In replacing Mo (In_Mo) (site 1 of 3) in NbMo3S8 [Pmm2] (1 out of 6) was studied in r2SCAN+D3(BJ), where its a equals 3.286 Å, its unit cell dimension b equals 12.10 Å, its cell length c equals 5.698 Å, its average distance from the dopant site to its 6 nearest neighbors equals 2.560 Å and its change in cell volume per atom equals 4.124 %. Within PBEsol, In4P2AsSb [P-4m2] (at a (001) biaxial strain of -0.75%) is found to have an a of 4.276 Å and a cell length c of 12.29 Å.